First-principles data

| Compound | Functional | Remark | Result |
|---|---|---|---|
| HfSi$_2$ contact to Si(111), with C segregated at the interface | r²SCAN | - | energy per unit interface area 1.32 J/m2 |
| F-43m CdSe(100) on I-42d CuAlTe2(001), fit 2 | r2SCAN+rVV10 | - | work of separation 1.79 J/m2; min. cross-interface atomic distance 2.42 angstrom; potential step due to the interface dipole 0.17 eV |
| Y$_2$O$_3$–GaSb interface | r2SCAN with hybrid band edges | a learned potential made the glass; this method failed its lab check | conduction band offset (Y$_2$O$_3$ minus GaSb) 1.888 eV; valence band offset (barrier for holes from GaSb into Y$_2$O$_3$) 3.059 eV |
| F-43m GaSb(110) on I-42d ZnSnSb2(110) | r2SCAN+rVV10 with dielectric-dependent hybrid r2SCAN band edges | not checked against measurements | band offset VBM(GaSb) − VBM(ZnSnSb$_2$) -0.07 eV; band offset CBM(GaSb) − CBM(ZnSnSb$_2$) 0.18 eV |
| hexagonal BN(0001) covered by tetragonal Y$_2$BiO$_2$(103) | r2SCAN+rVV10 | - | smallest cross-interface atomic separation 2.94 angstrom; interfacial dipole shift 0.36 eV |
| P-4m2 Ga2AsP(100) [zincblende (110)] on F-43m BeTe(110) | r2SCAN+rVV10 with HSE06 band edges | not checked against measurements | band offset VBM(Ga$_2$AsP) − VBM(BeTe) 0.10 eV; band offset CBM(Ga$_2$AsP) − CBM(BeTe) -0.52 eV |
| I4/mmm Ba2ZrS4(001) on P42/mnm MgF2(110) | r2SCAN+rVV10 with HSE06 band edges | - | band offset VBM(Ba$_2$ZrS$_4$) − VBM(MgF$_2$) 5.45 eV; band offset CBM(Ba$_2$ZrS$_4$) − CBM(MgF$_2$) -2.82 eV |
| Ru(0001)/La$_2$SiO$_5$(100) interface | r2SCAN+rVV10 | this method failed a lab check: a work of adhesion's change between two substrates | work of separation 1.09 J/m2; W$_{ad}$ (capped at 2γ_metal) 1.09 J/m2; contact angle (CA) 132 degrees |